Calculated properties

* pristine AlN (10-10) facet, F atom (bonded to C, and to Al of the surface; F-C 1.43 Å, F-surface Al 1.97 Å) of intact adsorbed hexafluoroacetylacetone (enol), at a coverage of 1.08/nm²: r²SCAN+rVV10 (remark: at best metastable, as a reacted form is lower) vertical position with respect to the top non-H surface atom prior to adsorption 1.7 Å
* Ir(111) surface with a 1/4 ML (2×2) oxygen overlayer in fcc hollow sites, O atom (in C3CoNO4; bonded to C; O-C 1.17 Å) of reacted Co(CO)3(NO) (split into C2CoNO3 (on Ir) and CO (on Ir and O)), at a coverage of 0.98/nm²: r²SCAN+rVV10 (remark: other products may be lower) vertical position with respect to the top non-H surface atom prior to adsorption 1.7 Å
* amorphous Al2O3 surface at a coverage of 7.2 OH per nm², O atom (bonded to C and Hf; O-C 1.41 Å, O-Hf 1.99 Å; one of 2 alike) of intact adsorbed Hf(OiPr)4, at a coverage of 0.45/nm²: r²SCAN+rVV10 (remark: one small patch, and a learned potential made the glass; the surface is metastable, as it has a lower form) vertical position with respect to the top non-H surface atom prior to adsorption 1.3 Å